Computed values

free-standing (011) slab of polar orthorhombic (Pca21) ZrO2 with 8 cation layers, polar c axis, 1 × (3 O → 2 N) per 38 Å² cell on each surface / r²SCAN on r²SCAN+rVV10 geometries (remark: not checked against measurements; includes the effect of the field from its faces' net charge; the bare film is only metastable) / energy to replace 3 O of the bare film with 2 N, using NH3 and producing H2O (negative if favored): 4.109 eV
free-standing (011) slab of polar orthorhombic (Pca21) HfO2 with 6 cation layers, polarization along c, per 37 Å² cell: 3 H2O on each side, 1 H⁺ removed from the positive side and added to the negative side / PBEsol on r²SCAN+rVV10 geometries (remark: not checked against measurements; the bare film is only metastable) / ΔE per cell for H2O uptake by the bare film (ΔE < 0 is favorable): -9.658 eV
free-standing (011) slab of polar orthorhombic (Pca21) Hf0.5Zr0.5O2 with 8 cation layers, c-axis polar, Hf and Zr planes alternating, in-plane biaxial strain of -3%, 1 × (OH⁻ on +P, H⁺ on −P) per 35 Å² cell / PBEsol on r²SCAN+rVV10 geometries (remark: not checked against measurements; the bare film is only metastable; it may have no barrier to the lower form; only metastable) / E_ads per charge pair put on the faces of the bare film by taking up H2O (negative if favourable): -4.178 eV